Computed values

Within r2SCAN+rVV10, AsI6LiRb2 [I4, #79] is found to have a mean Bader effective charge QB of Rb of 0.85 e, a mean Bader effective charge QB of Li of 0.90 e, a mean Bader effective charge QB of As of 0.68 e and a mean Bader effective charge QB of I of -0.55 e.
CeBiO2Cl2 [P4mm] was studied in r2SCAN+U, where its valence-band effective DOS at 300 K equals 2.2e+21 cm^-3, its valence-band separation Ev1 − Ev2 within the VBM spin channel equals 2.20 eV and its energy offset to the valence-band maximum of the other spin channel equals 2.25 eV.
Within r²SCAN, Sc3PSe2 [Immm] is found to have a real part ε1 of the complex permittivity for 633 nm light of 1.6 and an ε″(633 nm) of 3.6.
K4Cu3CdF12 [Im-3m] was studied in r2SCAN+U, where its mean atoms-in-molecules (AIM) basin volume for K equals 18.3 Å3, its mean atoms-in-molecules (AIM) basin volume for Cu equals 8.5 Å3, its mean atoms-in-molecules (AIM) basin volume for Cd equals 13.3 Å3 and its mean atoms-in-molecules (AIM) basin volume for F equals 13.9 Å3.